formula & system & method & remark & result \\
\hline
F-covered CoSi(100) surface with Co/Si termination (atomic F adlayer) & 1.17 nm² cell & RPBE//rev-vdW-DF2 & not checked against measurements; the surface itself rearranges; at best metastable in rev-vdW-DF2; may include the slab's own magnetism & mean formation energy per adsorbate (7.7 per nm², against F2(g)) -3.23 eV \\
NH* adlayer on β-Mo2N(001) (Mo/N termination) & 1.08 nm² cell & optB88-vdW//rev-vdW-DF2 & not checked against measurements & mean formation energy per adsorbate (0.9 per nm², against NH3(g) and H2(g)) -0.90 eV; mean formation energy per adsorbate (3.7 per nm², against NH3(g) and H2(g)) -0.68 eV; mean formation energy per adsorbate (5.6 per nm², against NH3(g) and H2(g)) -0.41 eV; mean formation energy per adsorbate (6.5 per nm², against NH3(g) and H2(g)) -0.33 eV; mean formation energy per adsorbate (16.7 per nm², against NH3(g) and H2(g)) 0.43 eV \\
Rh(211) surface with a layer of adsorbed MeCp ligands & 1.07 nm² cell & r2SCAN+rVV10//rev-vdW-DF2 & not checked against measurements; a forced packing, past saturation; the slab's lower magnetic state isn't used & mean formation energy per adsorbate (3.7 per nm², against CH4(g) and H2(g)) 5.53 eV; mean formation energy per adsorbate (4.7 per nm², against CH4(g) and H2(g)) 6.26 eV; mean formation energy per adsorbate (5.6 per nm², against CH4(g) and H2(g)) 6.70 eV \\
adlayer of IrCp on Si-terminated IrSi(011) (axes b < a < c) & 1.57 nm² cell & rev-vdW-DF2 & not checked against measurements & mean formation energy per adsorbate (0.6 per nm², against Ir(s), CH4(g) and H2(g)) 4.76 eV; mean formation energy per adsorbate (1.3 per nm², against Ir(s), CH4(g) and H2(g)) 4.75 eV; mean formation energy per adsorbate (1.9 per nm², against Ir(s), CH4(g) and H2(g)) 4.73 eV; mean formation energy per adsorbate (2.5 per nm², against Ir(s), CH4(g) and H2(g)) 4.70 eV; mean formation energy per adsorbate (3.2 per nm², against Ir(s), CH4(g) and H2(g)) 5.05 eV; mean formation energy per adsorbate (3.8 per nm², against Ir(s), CH4(g) and H2(g)) 5.41 eV \\
an adlayer of C2H5 on Mo(110) & 1.12 nm² cell & r2SCAN+rVV10//rev-vdW-DF2 & - & mean formation energy per adsorbate (6.2 per nm², against CH4(g) and H2(g)) 0.81 eV; mean formation energy per adsorbate (8.0 per nm², against CH4(g) and H2(g)) 1.14 eV; mean formation energy per adsorbate (8.9 per nm², against CH4(g) and H2(g)) 1.36 eV \\
atomic H overlayer on the Si-terminated (112) plane of WSi2 with tetragonal crystal structure & 1.24 nm² cell & r2SCAN+rVV10//rev-vdW-DF2 & not checked against measurements; lies above a mixture of thinner and denser layers in rev-vdW-DF2 & mean formation energy per adsorbate (14.5 per nm², against H2(g)) -0.26 eV \\
N adatom overlayer on Si-terminated TiSi2(111) (C54 phase) & 1.36 nm² cell & rev-vdW-DF2 & not checked against measurements; the surface itself rearranges; lies above a mixture of thinner and denser layers in rev-vdW-DF2 & mean formation energy per adsorbate (6.6 per nm², against N2(g)) -1.25 eV; mean formation energy per adsorbate (8.8 per nm², against N2(g)) -1.20 eV; mean formation energy per adsorbate (13.2 per nm², against N2(g)) -1.19 eV; mean formation energy per adsorbate (15.4 per nm², against N2(g)) -1.17 eV \\
adlayer of NiCp on Si-terminated NiSi2(111) & 1.54 nm² cell & r2SCAN+rVV10//rev-vdW-DF2 & not checked against measurements; the surface itself rearranges; at best metastable in rev-vdW-DF2 & mean formation energy per adsorbate (5.2 per nm², against Ni(s), CH4(g) and H2(g)) 6.55 eV \\
adsorbate layer of CN on RuAl(100) with Al termination & 1.07 nm² cell & rev-vdW-DF2 & not checked against measurements; the surface itself rearranges; at best metastable in rev-vdW-DF2; may be far too high, as forms that rebuild the surface were set aside & mean formation energy per adsorbate (11.2 per nm², against CH4(g), NH3(g) and H2(g)) 2.66 eV \\
an adlayer of CHC on Al-terminated γ-TiAl(110) & 1.37 nm² cell & rev-vdW-DF2 & not checked against measurements; the surface itself rearranges; at best metastable in rev-vdW-DF2 & mean formation energy per adsorbate (11.7 per nm², against CH4(g) and H2(g)) 3.12 eV \\
atomic I overlayer on the Si-terminated (112) plane of MoSi2 with tetragonal crystal structure & 1.24 nm² cell & RPBE//rev-vdW-DF2 & not checked against measurements; the surface itself rearranges & mean formation energy per adsorbate (5.6 per nm², against I2(g)) -0.94 eV; mean formation energy per adsorbate (6.5 per nm², against I2(g)) -0.78 eV; mean formation energy per adsorbate (7.3 per nm², against I2(g)) -0.67 eV; mean formation energy per adsorbate (8.1 per nm², against I2(g)) -0.51 eV; mean formation energy per adsorbate (8.9 per nm², against I2(g)) -0.30 eV; mean formation energy per adsorbate (9.7 per nm², against I2(g)) -0.15 eV \\
an adlayer of atomic H on Si/Ti-terminated Ti5Si3(0001) & 1.44 nm² cell & r2SCAN+rVV10//rev-vdW-DF2 & not checked against measurements; lies above a mixture of thinner and denser layers in rev-vdW-DF2; run without spin, with rev-vdW-DF2's change with spin added & mean formation energy per adsorbate (8.3 per nm², against H2(g)) -0.63 eV; mean formation energy per adsorbate (12.5 per nm², against H2(g)) -0.49 eV \\
adlayer of ZrCp on Si-terminated ZrSi2(021) (axes c < a < b) & 1.53 nm² cell & r2SCAN+rVV10//rev-vdW-DF2 & not checked against measurements & mean formation energy per adsorbate (0.7 per nm², against Zr(s), CH4(g) and H2(g)) 3.26 eV; mean formation energy per adsorbate (1.3 per nm², against Zr(s), CH4(g) and H2(g)) 3.27 eV; mean formation energy per adsorbate (2.0 per nm², against Zr(s), CH4(g) and H2(g)) 3.37 eV; mean formation energy per adsorbate (2.6 per nm², against Zr(s), CH4(g) and H2(g)) 3.57 eV; mean formation energy per adsorbate (3.3 per nm², against Zr(s), CH4(g) and H2(g)) 3.85 eV; mean formation energy per adsorbate (3.9 per nm², against Zr(s), CH4(g) and H2(g)) 4.08 eV \\
Cl adatoms on the Si-terminated (011) surface of MnP-type RhSi (axes b < a < c) & 1.58 nm² cell & r2SCAN+rVV10//rev-vdW-DF2 & not checked against measurements & mean formation energy per adsorbate (0.6 per nm², against Cl2(g)) -2.42 eV; mean formation energy per adsorbate (2.5 per nm², against Cl2(g)) -2.40 eV; mean formation energy per adsorbate (3.8 per nm², against Cl2(g)) -2.35 eV; mean formation energy per adsorbate (5.1 per nm², against Cl2(g)) -2.32 eV; mean formation energy per adsorbate (6.3 per nm², against Cl2(g)) -2.18 eV; mean formation energy per adsorbate (7.6 per nm², against Cl2(g)) -2.10 eV \\
adsorbed layer of fluorine atoms on the N termination of epsilon-TaN(10-11) & 1.12 nm² cell & r2SCAN+rVV10//rev-vdW-DF2 & not checked against measurements; the surface itself rearranges; at best metastable in rev-vdW-DF2; lies above a mixture of thinner and denser layers in rev-vdW-DF2 & mean formation energy per adsorbate (16.1 per nm², against F2(g)) -4.23 eV \\
cyclopentadienyl adsorbates on the Al/Ir-terminated IrAl(110) surface & 1.02 nm² cell & r2SCAN+rVV10//rev-vdW-DF2 & not checked against measurements; a forced packing, past saturation & mean formation energy per adsorbate (4.9 per nm², against CH4(g) and H2(g)) 6.58 eV \\
adlayer of Cp on Al-terminated Al3Ti(110) & 1.4 nm² cell & r2SCAN+rVV10//rev-vdW-DF2 & not checked against measurements; lies above a mixture of thinner and denser layers in rev-vdW-DF2 & mean formation energy per adsorbate (5.0 per nm², against CH4(g) and H2(g)) 6.65 eV \\
adsorbate layer of NH on TaSi2(10-12) with Si termination & 1.53 nm² cell & RPBE//rev-vdW-DF2 & not checked against measurements; the surface itself rearranges; at best metastable in rev-vdW-DF2 & mean formation energy per adsorbate (16.4 per nm², against NH3(g) and H2(g)) 0.06 eV \\
EtCp/NiSi(111) (Ni/Si-terminated) & 1.16 nm² cell & r2SCAN+rVV10//rev-vdW-DF2 & not checked against measurements; a forced packing, past saturation & mean formation energy per adsorbate (5.2 per nm², against CH4(g) and H2(g)) 7.68 eV \\
an adlayer of atomic H on Ir(111) & 1.03 nm² cell & rev-vdW-DF2 & - & mean formation energy per adsorbate (15.5 per nm², against H2(g)) -0.44 eV; mean formation energy per adsorbate (17.4 per nm², against H2(g)) -0.40 eV; mean formation energy per adsorbate (21.3 per nm², against H2(g)) -0.34 eV; mean formation energy per adsorbate (23.3 per nm², against H2(g)) -0.30 eV \\
an adlayer of C2H5 on Cu(111) & 0.9 nm² cell & rev-vdW-DF2 & - & mean formation energy per adsorbate (1.1 per nm², against CH4(g) and H2(g)) 1.62 eV; mean formation energy per adsorbate (2.2 per nm², against CH4(g) and H2(g)) 1.62 eV; mean formation energy per adsorbate (3.3 per nm², against CH4(g) and H2(g)) 1.61 eV; mean formation energy per adsorbate (4.4 per nm², against CH4(g) and H2(g)) 1.59 eV; mean formation energy per adsorbate (5.5 per nm², against CH4(g) and H2(g)) 1.64 eV; mean formation energy per adsorbate (6.7 per nm², against CH4(g) and H2(g)) 1.72 eV \\
H/W(110) adlayer system with atomic H & 1.14 nm² cell & RPBE//rev-vdW-DF2 & - & mean formation energy per adsorbate (0.9 per nm², against H2(g)) -0.63 eV; mean formation energy per adsorbate (2.6 per nm², against H2(g)) -0.65 eV; mean formation energy per adsorbate (5.3 per nm², against H2(g)) -0.64 eV; mean formation energy per adsorbate (7.9 per nm², against H2(g)) -0.62 eV; mean formation energy per adsorbate (10.5 per nm², against H2(g)) -0.62 eV; mean formation energy per adsorbate (14.1 per nm², against H2(g)) -0.59 eV \\
adsorbed layer of N atoms on Si-terminated CoSi2(111) & 1.12 nm² cell & r2SCAN+rVV10//rev-vdW-DF2 & not checked against measurements; the surface itself rearranges; lies above a mixture of thinner and denser layers in rev-vdW-DF2; may be too high, as it was run without spin & mean formation energy per adsorbate (3.6 per nm², against N2(g)) 0.16 eV \\
atomic H adsorbed on Ni-terminated δ-Ni2Si(100) (axes b < a < c) & 1.05 nm² cell & rev-vdW-DF2 & not checked against measurements; at best metastable in rev-vdW-DF2 & mean formation energy per adsorbate (15.3 per nm², against H2(g)) -0.11 eV \\
SiH adsorbed on Pt(111) & 1.29 nm² cell & optB88-vdW//rev-vdW-DF2 & the surface itself rearranges & mean formation energy per adsorbate (7.0 per nm², against SiH4(g) and H2(g)) -1.88 eV \\
cyclopentadienyl adsorbates on the N/Ti-terminated TiN(100) surface & 1.07 nm² cell & rev-vdW-DF2 & not checked against measurements; a forced packing, past saturation & mean formation energy per adsorbate (4.7 per nm², against CH4(g) and H2(g)) 5.79 eV; mean formation energy per adsorbate (5.6 per nm², against CH4(g) and H2(g)) 6.25 eV \\
NH adsorbed on Ni(111) & 0.85 nm² cell & r2SCAN+rVV10//rev-vdW-DF2 & not checked against measurements; its magnetic state may differ from rev-vdW-DF2's & mean formation energy per adsorbate (7.1 per nm², against NH3(g) and H2(g)) -0.04 eV \\
CN adsorbed on Co(0001) & 0.85 nm² cell & RPBE//rev-vdW-DF2 & not checked against measurements; the surface itself rearranges & mean formation energy per adsorbate (5.9 per nm², against CH4(g), NH3(g) and H2(g)) 2.80 eV; mean formation energy per adsorbate (7.1 per nm², against CH4(g), NH3(g) and H2(g)) 2.93 eV \\
N-covered CoAl(110) surface with Al/Co termination (atomic N adlayer) & 0.91 nm² cell & r2SCAN+rVV10//rev-vdW-DF2 & not checked against measurements; the surface itself rearranges; the energy of spin polarization is rev-vdW-DF2's; the slab's lower magnetic state isn't used & mean formation energy per adsorbate (11.0 per nm², against N2(g)) -0.41 eV; mean formation energy per adsorbate (13.2 per nm², against N2(g)) -0.29 eV \\
B/Ru(10-15) adlayer system with atomic B & 1.35 nm² cell & RPBE//rev-vdW-DF2 & - & mean formation energy per adsorbate (0.7 per nm², against BH3(g) and H2(g)) -1.60 eV; mean formation energy per adsorbate (3.0 per nm², against BH3(g) and H2(g)) -1.40 eV \\
adsorbate layer of CN on Mo3Si(110) with Si termination & 1.35 nm² cell & rev-vdW-DF2 & not checked against measurements & mean formation energy per adsorbate (0.7 per nm², against CH4(g), NH3(g) and H2(g)) 2.50 eV; mean formation energy per adsorbate (5.9 per nm², against CH4(g), NH3(g) and H2(g)) 2.41 eV \\
(001) facet of θ-CuAl2, Al-terminated, with adsorbed Al(CH3) & 1.46 nm² cell & RPBE//rev-vdW-DF2 & not checked against measurements; at best metastable in rev-vdW-DF2 & mean formation energy per adsorbate (10.9 per nm², against Al(s), CH4(g) and H2(g)) 1.14 eV \\